Computed values

We ran DFT-r2SCAN on orthorhombic LaPdIn2 (space group Cmcm) and found that its width of the hyperbolic region is 0.00 eV and its average interband ε₂ between 800 and 2500 nm is 33.